Relaxed structures from a DFT study of Sb on As's site at the Ga core of the Lomer edge dislocation in GaAs (F-43m)

They can include metastable forms and reference structures, such as a clean host or a free molecule. Learned potentials proposed many of the starting structures, and made any amorphous part.

The defect in the dipole's cell (As279Ga280Sb, charge +2), relaxed in r2SCAN:
560
Lattice="19.9079 -20.1493 -2.0116 19.9108 20.1493 1.9971 0 0 16.0337" pbc="T T T"
Ga 9.397 -1.178 -0.06
Ga 11.834 -1.179 -0.06
Ga 19.935 -18.004 -0.009
As 22.025 -16.56 -0.009
As 18.065 -16.51 -0.008
Ga 24.436 -12.28 -0.01
Ga 20.443 -12.249 -0.008
Ga 16.549 -12.145 -0.007
Ga 12.633 -11.982 -0.005
As 26.511 -10.877 -0.011
As 18.534 -10.754 -0.007
As 22.456 -10.813 -0.009
As 10.615 -10.677 -0.006
As 14.641 -10.683 -0.008
Ga 8.628 -6.69 -0.006
Ga 12.603 -6.689 -0.008
Ga 16.516 -6.575 -0.008
Ga 20.383 -6.483 -0.01
Ga 24.386 -6.468 -0.01
Ga 28.472 -6.373 -0.011
Ga 32.58 -6.373 -0.012
As 10.615 -5.375 -0.014
As 6.72 -5.24 -0.019
As 14.511 -5.24 -0.021
As 18.368 -5.046 -0.012
As 22.326 -5.028 -0.01
As 26.361 -4.973 -0.011
As 34.69 -4.973 -0.013
As 30.526 -4.851 -0.012
Ga 5.507 -0.837 -0.026
Ga 15.725 -0.836 -0.03
Ga 1.519 -0.746 -0.003
Ga 19.713 -0.745 -0.01
Ga 23.74 -0.7 -0.01
Ga 37.313 -0.699 -0.015
Ga 27.825 -0.62 -0.011
Ga 33.227 -0.62 -0.013
As 8.803 -2.57 1.905
As 12.428 -2.571 1.905
As 19.537 -19.401 1.997
Ga 18.29 -15.096 1.997
Ga 22.255 -15.138 1.996
As 20.327 -13.671 1.996
As 24.345 -13.734 1.995
As 16.477 -13.519 1.998
Ga 18.539 -9.365 1.998
Ga 22.463 -9.369 1.995
Ga 26.504 -9.386 1.994
Ga 30.525 -9.39 1.995
Ga 10.616 -9.344 2.001
Ga 14.637 -9.345 1.996
As 8.601 -8.032 1.995
As 12.629 -8.031 1.993
As 16.583 -7.937 1.998
As 20.478 -7.903 1.996
As 24.467 -7.927 1.994
As 28.513 -7.869 1.994
Ga 10.615 -4.105 2.024
Ga 6.791 -3.897 1.986
Ga 14.441 -3.897 1.984
Ga 18.19 -3.643 1.993
Ga 22.146 -3.601 1.995
Ga 26.229 -3.519 1.994
Ga 34.823 -3.519 1.992
Ga 30.526 -3.359 1.993
As 5.095 -2.225 1.99
As 16.136 -2.224 1.986
As 20.063 -2.151 1.994
As 24.067 -2.117 1.995
As 36.984 -2.117 1.99
As 28.228 -2.021 1.994
As 32.823 -2.022 1.992
Ga 8.084 1.876 1.953
Ga 13.147 1.876 1.95
Ga 4.028 2.106 1.993
Ga 17.204 2.106 1.987
Ga 21.206 2.145 1.995
Ga 25.136 2.204 1.996
Ga 35.917 2.205 1.99
Ga 28.795 2.682 1.993
Ga 32.258 2.683 1.992
Sb 10.615 3.074 1.992
As 6.206 3.478 2
As 15.025 3.477 1.997
As 19.115 3.589 1.996
As 23.076 3.638 1.996
As 26.773 3.933 1.994
As 34.28 3.935 1.992
As 30.526 4.28 1.993
Ga 8.605 7.738 1.998
Ga 12.629 7.737 1.997
Ga 16.706 7.869 1.997
Ga 20.699 7.899 1.997
Ga 24.592 8.002 1.994
Ga 28.51 8.166 1.993
As 10.617 9.257 2
As 14.63 9.271 1.999
As 18.686 9.335 1.998
As 22.608 9.394 1.995
As 26.501 9.465 1.992
Ga 24.626 13.574 1.992
Ga 16.757 13.681 1.998
Ga 20.759 13.665 1.996
As 18.816 15.12 1.996
As 22.774 15.102 1.991
Ga 19.944 -18.003 4.002
As 22.04 -16.561 4.001
As 18.07 -16.51 4.001
Ga 24.434 -12.278 4
Ga 20.443 -12.25 4.001
Ga 16.549 -12.145 4.002
Ga 12.634 -11.983 4.003
As 26.505 -10.869 4.003
As 18.534 -10.755 4.002
As 22.455 -10.812 3.999
As 10.615 -10.68 4.005
As 14.641 -10.682 4.003
Ga 8.605 -6.712 4.005
Ga 12.625 -6.712 4.003
Ga 16.518 -6.575 4.003
Ga 20.384 -6.485 4
Ga 24.386 -6.468 3.999
Ga 28.471 -6.373 3.998
Ga 32.58 -6.373 3.997
As 10.615 -5.427 4.004
As 6.721 -5.233 4.005
As 14.51 -5.233 4.003
As 18.369 -5.045 4.001
As 22.326 -5.029 4
As 26.361 -4.973 3.998
As 34.69 -4.973 3.996
As 30.526 -4.851 3.997
Ga 8.75 -1.485 4.006
Ga 12.481 -1.485 4.005
Ga 5.442 -0.856 4.016
Ga 15.79 -0.855 4.011
Ga 1.507 -0.751 4.008
Ga 19.726 -0.751 4.001
Ga 23.743 -0.7 4
Ga 37.31 -0.7 3.995
Ga 27.826 -0.62 3.998
Ga 33.226 -0.62 3.996
As 7.65 0.59 4.028
As 13.582 0.59 4.024
As 3.633 0.712 4.008
As 17.599 0.712 4.002
As 21.604 0.748 4.001
As 25.631 0.819 4
As 35.422 0.819 3.994
As 29.285 1.346 3.997
As 31.769 1.347 3.997
Ga 6.404 4.922 4.009
Ga 14.829 4.921 4.006
Ga 18.886 5.01 4.001
Ga 22.851 5.052 4
Ga 26.68 5.304 3.998
Ga 34.373 5.305 3.996
Ga 30.527 5.577 3.997
As 8.569 6.247 4.021
As 12.663 6.247 4.02
As 16.795 6.414 4.003
As 20.814 6.477 4.001
As 24.665 6.629 3.999
As 28.516 6.836 3.998
As 32.536 6.837 3.996
Ga 14.639 10.763 4.003
Ga 18.68 10.779 4.002
Ga 22.603 10.784 4
Ga 26.505 10.803 3.996
As 16.675 12.222 4.002
As 20.664 12.245 4
As 24.559 12.211 3.998
As 12.63 12.28 4.004
Ga 18.997 16.548 4.001
Ga 22.952 16.506 3.997
As 21.08 17.998 3.998
Ga 10.616 4.727 4.094
As 19.547 -19.402 6.006
Ga 18.291 -15.096 6.005
Ga 22.257 -15.137 6.006
As 20.327 -13.671 6.005
As 24.345 -13.732 6.004
As 16.477 -13.519 6.007
Ga 18.539 -9.365 6.006
Ga 22.462 -9.368 6.004
Ga 26.501 -9.381 6.006
Ga 30.525 -9.388 6.004
Ga 10.616 -9.344 6.008
Ga 14.637 -9.345 6.01
As 8.601 -8.032 6.016
As 12.629 -8.031 6.014
As 16.582 -7.938 6.008
As 20.477 -7.903 6.006
As 24.465 -7.924 6.005
As 28.512 -7.868 6.003
Ga 10.615 -4.108 5.987
Ga 6.791 -3.899 6.024
Ga 14.439 -3.898 6.022
Ga 18.192 -3.646 6.012
Ga 22.145 -3.6 6.004
Ga 26.229 -3.519 6.003
Ga 34.823 -3.519 6
Ga 30.526 -3.358 6.001
As 5.093 -2.229 6.029
As 16.138 -2.228 6.025
As 20.062 -2.15 6.008
As 24.067 -2.117 6.004
As 36.984 -2.117 5.999
As 28.227 -2.021 6.002
As 32.824 -2.021 6
Ga 4.047 2.103 6.02
Ga 17.185 2.103 6.014
Ga 21.197 2.145 6.006
Ga 25.132 2.205 6.004
Ga 35.92 2.205 5.998
Ga 28.794 2.682 6.002
Ga 32.259 2.683 6.001
As 10.616 3.143 6.049
As 6.24 3.48 6.014
As 14.992 3.479 6.011
As 19.1 3.588 6.006
As 23.071 3.638 6.005
As 26.771 3.933 6.002
As 34.282 3.934 6
As 30.526 4.28 6.001
Ga 8.593 7.749 6.021
Ga 12.641 7.749 6.02
Ga 16.708 7.87 6.008
Ga 20.699 7.898 6.005
Ga 24.593 8.002 6.004
Ga 28.509 8.165 6.002
As 10.617 9.257 6.012
As 14.636 9.28 6.013
As 18.687 9.336 6.006
As 22.608 9.393 6.004
As 26.501 9.466 6.003
Ga 24.625 13.574 6.003
Ga 16.757 13.681 6.007
Ga 20.758 13.663 6.005
As 18.816 15.12 6.006
As 22.773 15.103 6.005
As 8.803 -2.573 6.105
As 12.427 -2.573 6.104
Ga 8.193 1.948 6.064
Ga 13.039 1.947 6.062
Ga 19.946 -18.002 8.01
As 22.04 -16.561 8.009
As 18.071 -16.51 8.009
Ga 24.435 -12.277 8.008
Ga 20.443 -12.249 8.009
Ga 16.55 -12.145 8.012
Ga 12.633 -11.982 8.012
As 26.51 -10.874 8.007
As 18.533 -10.754 8.011
As 22.455 -10.812 8.007
As 10.615 -10.677 8.014
As 14.641 -10.683 8.014
Ga 8.628 -6.691 8.017
Ga 12.603 -6.69 8.015
Ga 16.515 -6.576 8.014
Ga 20.383 -6.484 8.011
Ga 24.383 -6.464 8.007
Ga 28.471 -6.371 8.006
Ga 32.58 -6.371 8.005
As 10.615 -5.376 8.024
As 6.72 -5.241 8.031
As 14.51 -5.24 8.028
As 18.368 -5.047 8.016
As 22.324 -5.027 8.01
As 26.36 -4.971 8.007
As 34.691 -4.971 8.005
As 30.526 -4.849 8.006
Ga 5.525 -0.823 8.027
Ga 15.705 -0.822 8.023
Ga 1.525 -0.745 8.018
Ga 19.707 -0.745 8.011
Ga 23.737 -0.699 8.008
Ga 37.316 -0.699 8.003
Ga 27.824 -0.62 8.007
Ga 33.228 -0.62 8.005
As 7.726 0.541 8.031
As 13.504 0.541 8.028
As 3.664 0.7 8.02
As 17.567 0.7 8.013
As 21.593 0.747 8.009
As 25.627 0.819 8.009
As 35.425 0.819 8.003
As 29.285 1.346 8.006
As 31.77 1.347 8.005
Ga 10.616 4.666 8.047
Ga 6.405 4.927 8.021
Ga 14.828 4.926 8.018
Ga 18.885 5.012 8.011
Ga 22.851 5.052 8.009
Ga 26.679 5.303 8.007
Ga 34.373 5.305 8.005
Ga 30.527 5.577 8.006
As 8.58 6.231 8.018
As 12.653 6.231 8.017
As 16.795 6.416 8.012
As 20.814 6.477 8.01
As 24.665 6.629 8.008
As 28.516 6.835 8.007
As 32.537 6.837 8.005
Ga 14.642 10.768 8.015
Ga 18.68 10.78 8.011
Ga 22.603 10.784 8.008
Ga 26.505 10.803 8.01
As 16.678 12.225 8.013
As 20.665 12.245 8.01
As 24.56 12.211 8.008
As 12.63 12.282 8.014
Ga 18.998 16.549 8.01
Ga 22.949 16.502 8.015
As 21.08 17.999 8.011
Ga 9.4 -1.183 8.07
Ga 11.831 -1.183 8.07
As 19.549 -19.403 10.014
Ga 18.291 -15.096 10.014
Ga 22.257 -15.137 10.012
As 20.327 -13.671 10.013
As 24.345 -13.732 10.011
As 16.477 -13.519 10.016
Ga 18.537 -9.363 10.015
Ga 22.462 -9.368 10.012
Ga 26.5 -9.38 10.008
Ga 30.525 -9.388 10.008
Ga 10.615 -9.339 10.019
Ga 14.631 -9.339 10.016
As 8.605 -8.024 10.021
As 12.625 -8.023 10.02
As 16.581 -7.937 10.019
As 20.477 -7.904 10.014
As 24.464 -7.923 10.01
As 28.512 -7.867 10.009
Ga 10.615 -4.029 10.024
Ga 6.832 -3.86 10.023
Ga 14.4 -3.859 10.021
Ga 18.178 -3.63 10.016
Ga 22.141 -3.597 10.013
Ga 26.227 -3.518 10.011
Ga 34.825 -3.518 10.009
Ga 30.526 -3.357 10.01
As 8.789 -2.517 10.026
As 12.441 -2.517 10.025
As 5.108 -2.217 10.024
As 16.123 -2.216 10.019
As 20.058 -2.148 10.015
As 24.064 -2.116 10.013
As 36.987 -2.116 10.008
As 28.226 -2.021 10.011
As 32.825 -2.021 10.009
Ga 8.184 1.934 10.033
Ga 13.048 1.934 10.03
Ga 4.049 2.106 10.024
Ga 17.183 2.106 10.018
Ga 21.195 2.146 10.014
Ga 25.132 2.205 10.013
Ga 35.921 2.206 10.007
Ga 28.794 2.682 10.01
Ga 32.259 2.683 10.009
As 10.616 3.119 10.021
As 6.238 3.477 10.02
As 14.994 3.477 10.017
As 19.1 3.588 10.014
As 23.07 3.637 10.013
As 26.771 3.933 10.011
As 34.282 3.934 10.009
As 30.526 4.28 10.01
Ga 8.599 7.738 10.021
Ga 12.635 7.737 10.019
Ga 16.707 7.871 10.015
Ga 20.7 7.899 10.014
Ga 24.592 8.002 10.013
Ga 28.51 8.166 10.011
As 10.617 9.255 10.018
As 14.632 9.275 10.016
As 18.687 9.336 10.015
As 22.609 9.394 10.013
As 26.501 9.465 10.014
Ga 24.627 13.572 10.015
Ga 16.76 13.684 10.016
Ga 20.759 13.664 10.016
As 18.818 15.122 10.015
As 22.774 15.101 10.019
Ga 19.943 -18.003 12.017
As 22.038 -16.561 12.016
As 18.069 -16.511 12.017
Ga 24.433 -12.278 12.014
Ga 20.442 -12.249 12.017
Ga 16.547 -12.144 12.019
Ga 12.633 -11.982 12.02
As 26.505 -10.868 12.01
As 18.533 -10.755 12.018
As 22.454 -10.812 12.016
As 10.615 -10.678 12.021
As 14.639 -10.68 12.02
Ga 8.628 -6.68 12.021
Ga 12.602 -6.679 12.02
Ga 16.505 -6.564 12.02
Ga 20.38 -6.481 12.016
Ga 24.384 -6.467 12.015
Ga 28.471 -6.372 12.014
Ga 32.581 -6.372 12.013
As 10.615 -5.37 12.02
As 6.726 -5.225 12.023
As 14.505 -5.225 12.02
As 18.365 -5.044 12.015
As 22.324 -5.028 12.017
As 26.36 -4.972 12.015
As 34.691 -4.972 12.013
As 30.526 -4.85 12.014
Ga 9.398 -1.224 12.022
Ga 11.832 -1.225 12.022
Ga 5.539 -0.817 12.022
Ga 15.691 -0.816 12.017
Ga 1.529 -0.743 12.024
Ga 19.703 -0.743 12.018
Ga 23.736 -0.699 12.017
Ga 37.317 -0.698 12.012
Ga 27.824 -0.619 12.015
Ga 33.228 -0.62 12.013
As 7.743 0.532 12.021
As 13.487 0.532 12.018
As 3.668 0.698 12.023
As 17.563 0.699 12.017
As 21.592 0.746 12.017
As 25.627 0.819 12.017
As 35.426 0.819 12.011
As 29.285 1.346 12.014
As 31.77 1.347 12.013
Ga 10.616 4.657 12.005
Ga 6.403 4.927 12.021
Ga 14.829 4.926 12.018
Ga 18.885 5.012 12.018
Ga 22.851 5.052 12.018
Ga 26.68 5.304 12.015
Ga 34.373 5.305 12.013
Ga 30.527 5.577 12.014
As 8.58 6.228 12.02
As 12.652 6.228 12.019
As 16.796 6.417 12.019
As 20.814 6.477 12.018
As 24.665 6.629 12.017
As 28.516 6.835 12.015
As 32.536 6.837 12.013
Ga 14.643 10.769 12.017
Ga 18.681 10.78 12.019
Ga 22.605 10.785 12.017
Ga 26.51 10.809 12.016
As 16.678 12.225 12.019
As 20.665 12.244 12.019
As 24.561 12.212 12.02
As 12.631 12.282 12.02
Ga 22.964 16.518 12.019
Ga 19.002 16.552 12.02
As 21.085 18.001 12.018
As 19.542 -19.403 14.021
Ga 18.29 -15.096 14.021
Ga 22.253 -15.137 14.02
As 20.326 -13.671 14.021
As 24.343 -13.733 14.019
As 16.476 -13.519 14.023
Ga 18.537 -9.363 14.022
Ga 22.462 -9.368 14.02
Ga 26.503 -9.385 14.019
Ga 30.525 -9.389 14.015
Ga 10.616 -9.338 14.024
Ga 14.631 -9.338 14.023
As 8.605 -8.023 14.023
As 12.625 -8.022 14.021
As 16.581 -7.937 14.02
As 20.477 -7.903 14.02
As 24.466 -7.926 14.02
As 28.512 -7.869 14.018
Ga 10.615 -4.032 14.018
Ga 6.832 -3.859 14.022
Ga 14.4 -3.859 14.02
Ga 18.183 -3.635 14.016
Ga 22.143 -3.598 14.02
Ga 26.228 -3.519 14.019
Ga 34.824 -3.518 14.017
Ga 30.526 -3.358 14.018
As 8.791 -2.518 14.019
As 12.44 -2.519 14.019
As 5.098 -2.225 14.014
As 16.132 -2.225 14.009
As 20.06 -2.149 14.02
As 24.066 -2.117 14.02
As 36.985 -2.117 14.015
As 28.227 -2.021 14.019
As 32.824 -2.022 14.017
Ga 8.173 1.934 14.009
Ga 13.059 1.934 14.006
Ga 4.043 2.102 14.025
Ga 17.189 2.103 14.019
Ga 21.198 2.146 14.021
Ga 25.133 2.205 14.021
Ga 35.92 2.206 14.015
Ga 28.794 2.682 14.018
Ga 32.259 2.683 14.018
As 10.615 3.127 13.992
As 6.231 3.477 14.022
As 15.001 3.476 14.019
As 19.103 3.588 14.022
As 23.072 3.637 14.021
As 26.771 3.933 14.019
As 34.281 3.934 14.017
As 30.526 4.279 14.018
Ga 8.592 7.749 14.015
Ga 12.642 7.749 14.014
Ga 16.709 7.871 14.022
Ga 20.701 7.899 14.021
Ga 24.594 8.004 14.02
Ga 28.51 8.167 14.019
As 10.617 9.257 14.022
As 14.637 9.281 14.019
As 18.687 9.336 14.023
As 22.609 9.394 14.021
As 26.503 9.467 14.02
Ga 24.637 13.584 14.02
Ga 16.759 13.682 14.024
Ga 20.762 13.667 14.021
As 18.818 15.121 14.023
As 22.776 15.104 14.019
Ga 10.616 4.726 15.925
As 7.688 0.513 15.994
As 13.542 0.513 15.991
As 3.654 0.696 16.029
As 17.577 0.697 16.023
As 21.599 0.746 16.024
As 25.63 0.818 16.025
As 35.423 0.819 16.019
As 29.285 1.346 16.023
As 31.769 1.347 16.022
Ga 6.399 4.922 16.023
Ga 14.834 4.921 16.02
Ga 18.888 5.011 16.025
Ga 22.852 5.052 16.025
Ga 26.68 5.304 16.023
Ga 34.373 5.305 16.021
Ga 30.527 5.577 16.022
As 8.568 6.246 16.012
As 12.665 6.246 16.011
As 16.797 6.416 16.027
As 20.816 6.478 16.026
As 24.666 6.629 16.023
As 28.516 6.836 16.023
As 32.536 6.837 16.021
Ga 14.64 10.763 16.028
Ga 18.681 10.78 16.027
Ga 22.605 10.785 16.024
Ga 26.51 10.81 16.023
As 16.676 12.222 16.028
As 20.665 12.245 16.025
As 24.561 12.212 16.021
As 12.63 12.28 16.028
Ga 22.959 16.513 16.02
Ga 19 16.551 16.026
As 21.082 17.999 16.024
